DFT results

DFT-LDA run on ordered In0.5Ga0.5AlO3 [R3, rhombohedral] (remark: doubtful: it includes the strain energy of another functional's geometry) finished: formation energy per atom = -2.60 eV atom⁻¹
rSCAN run on ordered PtPdGe0.5Si1.5 [Pm, monoclinic] (remark: doubtful: it includes the strain energy of another functional's geometry) finished: formation energy per atom = -0.53 eV atom⁻¹
PET-OMat-S (machine-learned potential) run on La2Ge [P63/mmc] finished: formation energy per atom = -0.58 eV atom⁻¹
PET-OMAD-S (machine-learned potential) run on In2AsP [P-4m2] finished: formation energy per atom = -0.20 eV atom⁻¹
r2SCAN meta-GGA run on Al4NPAs2 [Cm] finished: formation energy per atom = -0.69 eV atom⁻¹
PET-OMat-S (machine-learned potential) run on GeIrPtSi [Pmn21, orthorhombic] finished: formation energy per atom = -0.56 eV atom⁻¹
r2SCAN meta-GGA run on ordered PbHf0.5Zr0.5O3 [P4mm, tetragonal] finished: formation energy per atom = -2.80 eV atom⁻¹
MACE-MPA-0 (machine-learned potential) run on Co2Ni2Pt3Ru [P4mm, tetragonal] finished: formation energy per atom = -0.03 eV atom⁻¹
DFT (PBE) run on O4Se2Si3 [C2, monoclinic] finished: formation energy per atom = -1.85 eV atom⁻¹
DFT (PBE) run on MnTi2SnO6 [R3] (remark: doubtful: it includes the strain energy of another functional's geometry) finished: formation energy per atom = -2.27 eV atom⁻¹
DFT (PBEsol) run on YIn2Cu3O6 [C2/m] finished: formation energy per atom = -1.57 eV atom⁻¹
PBE+D3(BJ) run on Ca2MgSi2Sr [Pmn21, orthorhombic] (remark: doubtful: it includes the strain energy of another functional's geometry) finished: formation energy per atom = -0.34 eV atom⁻¹